Calculated properties

compound	space group	case	functional	remark	result
Sn₂ZrS₆	-	atomically thin sheet	r2SCAN meta-GGA	-	conduction band minimum below the vacuum level 5.7 eV
PdPtSe₂O₆	P1̄, No. 2	uniaxial [001] strain of -3%	B1WC	-	calculated minimum direct band gap 2.589 eV
ordered Mg₀.₅Zn₀.₅O	Pna2₁, No. 33	-	r2SCAN+rVV10	doubtful: it includes the strain energy of another functional's geometry	energy relative to the Pm ordering -0.645 meV/atom
Ba₂AgSbO₆	I4/m, No. 87	-	HSE06 hybrid DFT	-	V/N 15 Å³/atom